SnGe₂ [P3m1], neutral Sn vacancy (VSn) (site 1 of 2), 24-site supercell by r²SCAN → mean outward shift of the defect site's first shell of neighbours -0.239 Å, largest shift of a host atom 0.344 Å
ordered Sn₀.₅Ge₀.₅O₂, thin (100)-oriented layer, ~10 Å thick ({110} of the parent tetragonal lattice), outermost O replaced by Te by PBEsol (remark: doubtful) → density of states within about 0.2 eV of the Fermi level 0.155 states/eV per atom
Sc2VN3 [P-3m1], (10-10) surface, 10.7 Å film by r2SCAN+D3(BJ) → surface energy 3.0 J/m2
TiCrN2 [P4/mmm] by r²SCAN → net magnetic moment 0.6 μB/atom
(001) Ta surface [Im-3m], 11.5 Å thick by PBEsol → mean distance to the nearest neighbour 2.785 Å, distance between the film's outermost nuclei 9.547 Å, shortest distance between two atoms 2.738 Å
(001) CoNiB₂ surface [P2₁/m], 5.3 Å thick by PBEsol → work function 4.7 eV
Li3TlTe3 [Pm-3m] by revPBE → density of states within about 0.4 eV of the Fermi level 0.415 states/eV per atom
AlH3 [R-3c], (11-20) surface, 9.0 Å film by PBE → electron affinity 4.6 eV
NiRu₃Al₄ [Im-3m] by PET-OMat-S (machine-learned potential) → formation energy -0.7 eV/atom
Cd5ZnSe3Te3 [Cm] by r2SCAN0 → calculated band gap 2.1 eV
Ge₃N₄ [P31c], C on the N site (CN) (site 3 of 4), 1 in every 16 substituted by PBEsol (remark: doubtful: the cell isn't fully relaxed) → net spin moment of the cell 0.999 μB, largest spin moment on one atom 0.379 μB
SnGe₅Se₆ [Pm] by PBEsol → lattice constant a 4.030 Å, lattice constant b 11.93 Å, lattice constant c 5.687 Å